Calculated properties

Q: What does HSE06 give for NaTlSe$_{2}$ (space group I$\bar{4}$2d, #122)?
A: The calculated bandgap energy is 1.49 eV.

Q: What does r2SCAN+rVV10 give for K2LiLuCl6 (space group Fm-3m)?
A: The cell volume per atom is 25.6 Å3/atom.

Task: estimate the r²SCAN result for HfSb2 (space group P4/nmm).
Answer: enthalpy of formation -0.40 eV/atom

Q: What does r2SCAN+U give for Li$_{6}$CuFe$_{2}$O$_{10}$ (space group P$\bar{1}$, #2)?
A: The cell volume per atom is 8.8 Å3/atom.

Task: estimate the PBE result for MoBeB$_{2}$ (space group C2/m, #12).
Answer: enthalpy of formation -0.07 eV/atom

Q: What does r2SCAN+U give for tetragonal perovskite potassium manganese fluoride (space group I4/mcm, #140)?
A: The crystallographic density D$_{x}$ is 3.43 g/cc and the decomposition energy (negative if stable) is -23 meV atom⁻¹.
In the lab, KMnF3 (cubic perovskite, Pm-3m) shows a density of 3.409 g/cm³ (298 K, X-ray density).

Q: What does r2SCAN+rVV10 give for LiGaTe2 (space group P41212)?
A: The magnetization M is 0.00 Bohr magnetons per atom.

Task: estimate the r²SCAN result for TaV$_{2}$C$_{2}$ (space group P6$_{3}$/mmc, #194).
Answer: enthalpy of formation -0.51 eV/atom

Q: What does HSE06 give for CuFe$_{3}$O$_{6}$ (space group R$\bar{3}$, #148)?
A: The calculated bandgap energy is 1.80 eV.

Task: estimate the r²SCAN result for Na$_{4}$Co$_{5}$S$_{10}$ (space group C2/m, #12).
Answer: max. atomic moment 0.05 μ_B, spontaneous magnetization 0.03 T, abs(P(E$_{F}$)) 41 % and FM stabilisation energy against the most favourable competing order 2 meV per magnetic atom

Q: What does r²SCAN give for Sc$_{4}$NiSb$_{4}$ (space group Immm, #71)?
A: The enthalpy of formation is -1.03 eV/atom.

Q: What does r²SCAN give for NbRhPd$_{2}$ (space group P4/mmm, #123)?
A: The cell volume per atom is 15.0 Å3/atom.